DFT results

| Formula | Symmetry | System | Functional | Remark | log10 permeability in atoms/(m·s) at 100 °C | log10 permeability in atoms/(m·s) at 400 °C | log10 permeability in atoms/(m·s) at 800 °C |
|---|---|---|---|---|---|---|---|
| NbN | P-6m2, No. 187 | oxygen hopping between interstitial positions, fastest direction: [001], at 1 bar H2O and 1 bar H2, dilute limit, compound formation neglected | r²SCAN+rVV10 + harmonic transition-state theory on rescaled r²SCAN geometries and vibrations | not checked against measurements; a lower path may have been missed | -57.8 | -23.0 | -6.8 |
| OsAl | Pm-3m, No. 221 | argon hopping between interstitial positions, exposed to argon at 1 bar, assuming the solute remains dilute and no compound precipitates | r²SCAN+rVV10 + harmonic transition-state theory on rescaled r²SCAN geometries and vibrations | not checked against measurements; the small cell strains the interstitial, raising its energy; the small cell strains the saddle, raising its energy | -158.8 | -81.1 | -45.1 |
| VSi2 | P6_222, No. 180 | carbon hopping between interstitial positions, direction of maximum diffusivity, lying in (001), in 1 bar CH4 + 1 bar H2, extrapolated from the dilute limit ignoring compound formation | PBEsol + harmonic transition-state theory on rescaled r²SCAN geometries and vibrations | not checked against measurements; reaching this path from the most stable site may cost more | -36.5 | -8.0 | 5.5 |
| TaN | P-62m | O migration by the interstitial mechanism, on the way O takes a site of N and pushes that atom out, in the fastest direction, within the (001) plane, under 1 bar of O2, as if the solution stayed dilute and no compound formed | RPBE + harmonic transition-state theory on rescaled r²SCAN geometries and vibrations | not checked against measurements; a lower path may have been missed; beyond the dilute limit, so only a formal value | -19.6 | -2.6 | 5.3 |
| RuTi | Pm-3m, No. 221 | fluorine hopping between interstitial positions, p(HF) = p(H2) = 1 bar, assuming a dilute solution and no compound formation | r²SCAN+rVV10 + harmonic transition-state theory on rescaled r²SCAN geometries and vibrations | not checked against measurements | -37.1 | -12.8 | -1.4 |
| TiSi2 | Cmcm, No. 63 | argon hopping between interstitial positions, Ar replacing and ejecting Si, along [001], the fastest direction, Ar pressure 1 bar, assuming the solution stays dilute and no compound forms | PBEsol + harmonic transition-state theory on rescaled r²SCAN geometries and vibrations | not checked against measurements; the lowest interstitial has a host atom off its site, which may take a high barrier to reach; the small cell strains the interstitial, raising its energy; the small cell strains the saddle, raising its energy; the barrier within one plane is at rougher settings; one saddle of the network is mostly a move of host atoms, with an assumed prefactor; one hop wasn't confirmed by a DFT saddle, so a barrier may be higher; a lower path may have been missed; reaching this path from the most stable site may cost more | -141.5 | -71.8 | -39.4 |
| MoSi2 | I4/mmm, No. 139 | phosphorus hopping between interstitial positions, kick-out path with P replacing lattice Si, fastest axis [001], PH3 and H2 partial pressures of 1 bar each, dilute limit, compound formation neglected | PBEsol + harmonic transition-state theory on rescaled r²SCAN geometries and vibrations | not checked against measurements | -66.5 | -26.3 | -7.5 |
| Pt | Fm-3m, No. 225 | helium hopping between interstitial positions, exposed to helium at 1 bar, assuming the solute remains dilute and no compound precipitates | PBEsol + harmonic transition-state theory on rescaled r²SCAN geometries and vibrations | not checked against measurements; run without spin, though r2SCAN would give the crystal moments; in at least one functional the barrier is too small to resolve; rough, as the barrier is comparable to kT | -53.3 | -22.2 | -7.8 |
| Al | Fm-3m, No. 225 | sulfur hopping between interstitial positions, p(H2S) = p(H2) = 1 bar, assuming a dilute solution and no compound formation | PBEsol + harmonic transition-state theory on rescaled r²SCAN geometries and vibrations | not checked against measurements; the barrier differs much at the rougher settings that chose the path | -8.9 | 4.0 | 10.1 |
| TaSi2 | P6_222, No. 180 | oxygen hopping between interstitial positions, 1 bar O2 atmosphere, fastest transport direction, lying in the (001) plane, ideal dilute solution assumed, compound formation excluded | r²SCAN + harmonic transition-state theory | not checked against measurements; reaching this path from the most stable site may cost more | 11.8 | 14.3 | 15.5 |
| CoSi2 | Fm-3m, No. 225 | argon hopping between interstitial positions, ground state Ar on a Co site with the Co atom pushed out, 1 bar Ar, dilute limit, no compound formation | r²SCAN + harmonic transition-state theory | not checked against measurements; the small cell strains the saddle, raising its energy; one saddle of the network is mostly a move of host atoms, with an assumed prefactor; an unconverged hop may be higher; a lower path may have been missed | -128.1 | -63.8 | -33.9 |
| Ti2AlC | P6_3/mmc, No. 194 | argon hopping between interstitial positions, on the way Ar takes a site of Al and pushes that atom out, in the fastest direction, within the (001) plane, under 1 bar of Ar, as if the solution stayed dilute and no compound formed | PBEsol + harmonic transition-state theory on rescaled r²SCAN geometries and vibrations | not checked against measurements; one hop wasn't confirmed by a DFT saddle, so a barrier may be higher; a lower path may have been missed | -68.3 | -31.0 | -13.6 |